DFT results

Q: What does DFT (r2SCAN) give for a (0 0 1) slab of Sr2AgIn3 (space group No. 8)?
A: The surface formation energy is 0.55 J/m^2.

Q: What does DFT (r2SCAN) give for Rb2Pb4O7 (space group P-1)?
A: The magnetic moment is 0.00 Bohr magnetons per atom.

Task: estimate the DFT (r2SCAN) result for Mg2Ag5Cd5 (space group No. 12).
Answer: compression modulus 76 GPa

Q: What does RPA on RPBE's orbitals, for r2SCAN's lowest face give for DySiO (space group R-3m)?
A: The surface energy γ (RPA) is 1.11 J/m^2.

Q: What does r2SCAN+rVV10 give for Cs3AgSn4 (space group No. 59)?
A: The compression modulus is 16 GPa.

Task: estimate the r2SCAN+rVV10 result for MgS2O7 (space group P-1).
Answer: depth of the in-gap state of the self-trapped hole 2.55 eV and self-trapping energy for holes 1.02 eV

Q: What does DFT (r2SCAN) give for the (11-20) surface of Bi6VO12 (space group R-3) (remark: perhaps lowered by a distortion)?
A: The surface formation energy is 0.15 J/m^2.

Q: What does hybrid DFT (HSE06) give for cubic BaF2 (space group No. 225)?
A: The magnetic moment is 0.00 Bohr magnetons per atom.